Computed values

At the vdW-DF-cx level, the point defect Sn<sub>In</sub> in Zn-In compound ZnIn<sub>2</sub> (Fm-3m, #225) (1 in 16) (remark: doubtful: it includes the strain energy of another functional's geometry) shows a substitutional energy of 0.0 eV.
At the SevenNet-0 (machine-learned potential) level, the point defect Ni<sub>Cu</sub> in magnesium copper germanide Mg<sub>2</sub>Cu<sub>3</sub>Ge (P6<sub>3</sub>/mmc, #194) (1 in 18) shows a substitutional energy of -0.5 eV.